Formula & Case & Method & Remark & Result \\
\hline
($\bar{1}$11)-oriented monoclinic HfO$_2$ after surface hydroxylation (2.3 × 10¹⁴ terminal and 2.3 × 10¹⁴ bridging OH groups/cm²) & surface O atom (bonded to H and 2 Hf; donating an H bond to O; 0.6 Å below the surface's top heavy atom; one of 3 alike) & r2SCAN ΔSCF on r2SCAN+rVV10 geometries & its lab check passed, but had no case like this & oxygen 1s ionisation energy referred to the vacuum level and calibrated against one measured line 536.22 eV; ΔE$_B$(O 1s) relative to the substrate line 1.02 eV; initial-state O 1s chemical shift referenced to the substrate signal 0.13 eV; final-state component of the O 1s CLS (referenced to the substrate line) 0.89 eV \\
pristine RuAl(110) & O atom (bonded to Al and 2 Ru of the surface; one of 3 alike) of reacted O3 (split into 3 × O (on Al and Ru)), surface coverage 1.00 nm⁻² & PBEsol ΔSCF on r2SCAN+rVV10 geometries & its lab check passed, but had no case like this; other products may be lower & O 1s core-level binding energy (CLBE, Fermi-level reference, aligned to one measured peak) 530.00 eV \\
clean α-Al$_2$O$_3$(0001) slab & O atom (in C2H7OSi; bonded to H and Si, and to Al of the surface) of reacted SiMe3(OH) (split into C2H7OSi (on Al and O) and CH3 (on Al)), surface coverage 0.73 nm⁻² & HSE06 ΔSCF on r2SCAN+rVV10 geometries & its lab check passed, but had no case like this; other products may be lower & O 1s XPS peak position on a binding-energy scale zeroed at the adsorbate-free surface's vacuum level and calibrated with one measured line 539.18 eV; ΔE$_B$(O 1s) relative to the substrate line 3.94 eV \\
clean Rh(111) surface & O atom (in O2; bonded to O, and to Rh of the surface) of reacted O3 (split into O (on Rh) and O2 (on Rh)), surface coverage 1.01 nm⁻² & r2SCAN ΔSCF on r2SCAN+rVV10 geometries & other products may be lower & O 1s core-level binding energy (CLBE, Fermi-level reference, aligned to one measured peak) 530.50 eV \\
dried amorphous SiO2, with strained, exposed Si and 1.4 free OH per nm² & surface O atom (bonded to Si, and to C of the adsorbate; 1.2 Å below the adsorbate-free surface's top heavy atom) beside reacted benzaldehyde (inserted into a surface Si-O bond), coverage 0.69 per nm² & r2SCAN ΔSCF on r2SCAN+rVV10 geometries & its lab check passed, but had no case like this; one small patch, and a learned potential made the glass; the surface is metastable, as it has a lower form; other products may be lower & O 1s XPS peak position on a binding-energy scale zeroed at the adsorbate-free surface's vacuum level and calibrated with one measured line 537.77 eV; ΔE$_B$(O 1s) relative to the substrate line -0.40 eV; initial-state O 1s chemical shift referenced to the substrate signal -0.08 eV; final-state component of the O 1s CLS (referenced to the substrate line) -0.32 eV \\
gaseous triethoxoaluminium (Al(OEt)3) & O atom (bonded to C and Al; one of 3 alike), isolated, in vacuum & HSE06 ΔSCF on r2SCAN+rVV10 geometries & its lab check passed, but lacked some of these elements & oxygen 1s ionisation energy referred to the vacuum level and calibrated against one measured line 537.19 eV; O 1s binding energy shift relative to O bonded to 2 H in gas-phase H$_2$O -2.71 eV \\
0.5 ML O(3-fold hollow)/Mo(110)-(2×1) & surface O atom (bonded to 3 Mo, and to Mo of the adsorbate; 0.1 Å above the adsorbate-free surface's top heavy atom) beside reacted Mo(CO)6 (split into C5MoO5 (on Mo and O) and CO (on Mo)), surface coverage 0.89 nm⁻² & r2SCAN ΔSCF on r2SCAN+rVV10 geometries & its lab check passed, but had no case like this; other products may be lower & O 1s core-level binding energy (CLBE, Fermi-level reference, aligned to one measured peak) 530.77 eV \\
pristine am-InGaZnO$_4$ surface & surface O atom (bonded to 3 Zn, and to Ga of the adsorbate; 1.7 Å below the adsorbate-free surface's top heavy atom) beside reacted GaEt3 (split into C4H10Ga (on O) and C2H5 (on Ga)), surface coverage 0.86 nm⁻² & PBEsol ΔSCF on r2SCAN+rVV10 geometries & its lab check passed, but had no case like this; one small patch, and a learned potential made the glass; other products may be lower & O 1s XPS peak position on a binding-energy scale zeroed at the adsorbate-free surface's vacuum level and calibrated with one measured line 536.20 eV; ΔE$_B$(O 1s) relative to the substrate line 0.11 eV \\
clean Ir(111) surface & O atom (bonded to C and Si; one of 2 alike) of intact adsorbed Si(OEt)4, surface coverage 0.98 nm⁻² & PBEsol ΔSCF on r2SCAN+rVV10 geometries & its lab check passed, but had no case like this & O 1s core-level binding energy (CLBE, Fermi-level reference, aligned to one measured peak) 532.19 eV \\
hydroxylated wurtzite ZnO(0001) (5.6 bridging OH/nm²) & surface O atom (bonded to Zn, and to Hf of the adsorbate; accepting an H bond from O; 0.5 Å above the adsorbate-free surface's top heavy atom) beside the adsorbed product of the step O-H* + Hf(NMe2)4 → O-Hf(NMe2)3* + HNMe2, surface coverage 0.92 nm⁻² & PBEsol ΔSCF on r2SCAN+rVV10 geometries & its lab check passed, but had no case like this; the slab has an unscreened polarization field; the slab's own field lowers the top's lines by roughly 0.2 eV against the substrate's; the product may have lower forms & O 1s XPS peak position on a binding-energy scale zeroed at the adsorbate-free surface's vacuum level and calibrated with one measured line 532.72 eV; ΔE$_B$(O 1s) relative to the substrate line -0.80 eV \\
clean Cu(111) surface & O atom (in NO; bonded to N) of reacted FNO (split into F (on Cu) and NO (on Cu)), surface coverage 1.14 nm⁻² & r2SCAN ΔSCF on r2SCAN+rVV10 geometries & its lab check passed, but had no case like this; other products may be lower & O 1s core-level binding energy (CLBE, Fermi-level reference, aligned to one measured peak) 530.54 eV \\
bare CoSi2(111), ending in a Si-Co-Si trilayer & O atom (in OH; bonded to H, and to Si of the surface; accepting an H bond from O) of reacted H2O2 (split into OH (on Si) and OH (on Co and Si)), coverage 0.91 per nm² & r2SCAN ΔSCF on r2SCAN+rVV10 geometries & its lab check passed, but had no case like this; other products may be lower & O 1s core-level binding energy (CLBE, Fermi-level reference, aligned to one measured peak) 531.60 eV \\